Calculated properties

Compound, Space group, Case, Method, Remark, Specific surface energy [J/m^2]
YLuO3, R3c, "(11-20) facet, 8.5 Å thick film", DFT-r2SCAN, -, 1.43
zirconium(IV) sulfide (ZrS2), P21/m, "(100) facet, 19.2 Å thick film", DFT-PBEsol, -, 0.27
TaMoN, R3m, "(11-20) facet, 7.4 Å thick film", rev-vdW-DF2, doubtful: it includes the strain energy of another functional's geometry, 3.01
HfIrCuAl, F-43m, "(110) facet, 4.4 Å thick film", r²SCAN-L, doubtful: it includes the strain energy of another functional's geometry, 1.67
Zr2Rh2In, P4/mbm, "(100) facet, 11.2 Å thick film", optB88-vdW, doubtful: it includes the strain energy of another functional's geometry, 1.89
Nb2FeGa3, P63/mmc, "(10-10) facet, 4.4 Å thick film", DFT-PBEsol, -, 1.89
CdHg4Se2Te3, R3m, "(11-20) facet, 9.0 Å thick film", DFT-PBEsol, -, 0.17
Pt2AuSn4, R-3m, "(10-11) facet, 11.3 Å thick film", r²SCAN+rVV10+SOC, doubtful: it includes the strain energy of another functional's geometry, 0.90